Q: What does DFT-r2SCAN give for the (110) surface of VS2 [I-4m2]?
A: The E_surf is 0.22 J m⁻².

Q: What does r2SCAN+DMFT at 600 K with a fixed double counting, paramagnetic, with an assumed rate for phonons give for Heusler Fe2VGe (double counting: fixed, bands: r2scan, kelvin: 600)?
A: The DMFT-calculated specific electrical resistance at 600 K is 202 micro-ohm cm.

Q: What does DFT-PBEsol give for the (221) surface of RhPdAl2 [Fm-3m]?
A: The E_surf is 1.72 J m⁻².

Task: estimate the DFT-r2SCAN result for Mo3O6F2 [No. 10] (no spin).
Answer: mass density 4.67 g/cm3, cohesion energy 5.41 eV per atom and D(EF) 0.289 per eV per atom

Q: What does r2SCAN+rVV10 give for ZnRh2Se4 [No. 227] (temperature: 300)?
A: The highest principal lattice thermal conductivity (LTC) at 300 K from an r2SCAN phonon BTE calculation is 14.87 W m-1 K-1, the isotropic average of the lattice thermal conductivity tensor at 300 K without isotopic disorder (phonon Boltzmann equation, r2SCAN meta-GGA) is 15.21 W m-1 K-1, the relative weight of four-phonon processes in the scattering of heat-conducting phonons at 300 K (r2SCAN Boltzmann transport) is 4.0 %, the phonon mean-free-path at a normalised accumulated thermal conductivity of 0.5 at 300 K (Peierls–Boltzmann equation, r²SCAN) is 139.9 nm, the aa component of the lattice thermal conductivity tensor at 300 K (BTE with r2SCAN force constants) is 14.87 W m-1 K-1 and the lattice thermal cond. κ_latt ∥ b (T = 300 K, r2SCAN, Boltzmann eq.) is 14.87 W m-1 K-1.

Task: estimate the r2SCAN+U with independent particles and r2SCAN+U's gap result for Sr2AgCuO4 [No. 12].
Answer: polarization anisotropy of the absorption onset 2.25 eV, IPA optical dielectric constant 10.34, α at λ = 589 nm 14.55 per μm and theoretical maximum solar cell efficiency for a film 50 nm thick 10.6 %

Q: What does r2SCAN+U give for Ba4SrFeSb2O12 [No. 139]?
A: The mass density is 6.41 g/cm3 and the formation energy with respect to competing phases is 34 meV/atom.

Q: What does DFT-r2SCAN give for CaMgAl4C4 [No. 10]?
A: The mass density is 2.99 g/cm3, the formation energy with respect to competing phases is 17 meV/atom and the cohesion energy is 5.12 eV per atom.

Q: What does DFT-r2SCAN give for Ta2FeNi4 [No. 12]?
A: The mass density is 12.36 g/cm3, the formation energy with respect to competing phases is 63 meV/atom, the cohesion energy is 5.82 eV per atom and the D(EF) is 0.54 per eV per atom.

Task: estimate the r2SCAN+rVV10 result for the (103) surface plane of InAsS3 [No. 62].
Answer: E_surf 0.25 J m⁻²

Q: What does DFT-r2SCAN give for LiLuAl4C4 [No. 164]?
A: The cell volume per atom is 11.9 Å^3/atom.

Q: What does DFT-r2SCAN give for Mo2Tc [No. 164]?
A: The cell volume per atom is 15.2 Å^3/atom.